We ran MACE-MPA-0 (machine-learned potential) on monoclinic Sr₆Si₂SO in C2/m, monoclinic (remark: doubtful: the cell and its end members may not have kept one structure) and found that its energy of mixing from Sr3SiO and Sr3SiS in the Imma structure is 37.57 meV/atom.